Simulation summary

## SrGa₄ (I4/mmm, tetragonal)
DFT-r2SCAN results
shear modulus: 32 GPa
Young's modulus E: 81 GPa

## P₄S₆ (P2₁/m, monoclinic)
r2SCAN+rVV10 results
shear modulus: 7 GPa
Young's modulus E: 18 GPa

## SrZrTeO₆ (P312, trigonal)
DFT-r2SCAN results
shear modulus: 44 GPa
Young's modulus E: 114 GPa

## Al₂TeSe₂ (I4₁md, tetragonal)
DFT-r2SCAN results
shear modulus: 19 GPa
Young's modulus E: 46 GPa

## V₆FeNi (Pm3̄, cubic)
DFT-r2SCAN results
shear modulus: 108 GPa
Young's modulus E: 274 GPa

## W₁₅RhB₁₆ (C2, monoclinic)
DFT-r2SCAN results
shear modulus: 187 GPa
Young's modulus E: 476 GPa

## ScNi₃Ga₂ (C2/m, monoclinic)
DFT-r2SCAN results
shear modulus: 57 GPa
Young's modulus E: 151 GPa

## Sc₂MnOs₃ (P6₃/mmc, hexagonal)
DFT-r2SCAN results
shear modulus: 61 GPa
Young's modulus E: 165 GPa

## Ta₁₁VN₁₂ (R32, rhombohedral)
DFT (LDA) results
shear modulus: 263 GPa
Young's modulus E: 640 GPa

## BiIn4Te3 (I4/mmm)
r2SCAN+rVV10 results
shear modulus: 23 GPa
Young's modulus E: 61 GPa

## UCo₃ (R3̄m, rhombohedral)
DFT-r2SCAN results
shear modulus: 27 GPa
Young's modulus E: 76 GPa

## Ta₈Fe (R3̄, rhombohedral)
DFT-r2SCAN results
shear modulus: 52 GPa
Young's modulus E: 143 GPa

## CrVO4-type InPO₄ (Cmcm, orthorhombic)
r2SCAN+rVV10 results
shear modulus: 59 GPa
Young's modulus E: 148 GPa

## CuTi₂O₅ (C2/c, monoclinic)
r2SCAN+U results
shear modulus: 68 GPa
Young's modulus E: 180 GPa

## alpha-PbO₂ (Pbcn, orthorhombic)
r2SCAN+rVV10 results
shear modulus: 46 GPa
Young's modulus E: 123 GPa

## Ba3NiTa2O9 (P-3m1)
DFT-r2SCAN results
shear modulus: 86 GPa
Young's modulus E: 218 GPa